DFT results

ZnSn2O5 in Cmcm
functional: PBEsol+U
calculated band gap: 1.13 eV

Li2TaSbN4 in C2/m
functional: PBE
calculated band gap: 0.50 eV

Al2GaP2As in P3m1, (11-20) surface, 7.9 Å film
functional: PBE0@PBE
calculated band gap: 2.59 eV

SnGe2SeTe2 in P3m1, (11-20) surface, 6.3 Å film
functional: PBE0@PBE
calculated band gap: 1.32 eV